DFT results

Crystal  Method  Shortest distance to an Rh atom at the bottom of the step [Å]  Bader charge at the foot of the step [e]  Absolute Hirshfeld spin moment at the foot of the step [μ_B]
one adsorbed magnesium atom at a step with a triangular microfacet (B type) on the (111) surface of rhodium  GGA-PBEsol  2.65  1.36  0.00